| formula | space group | functional | energy of formation [eV per atom] |
|---|---|---|---|
| triclinic O5Sc2Sn2 | P-1, #2 | r2SCAN+rVV10 | -2.66 |
| cubic BRu3Ta | Pm-3m, #221 | r2SCAN meta-GGA | -0.34 |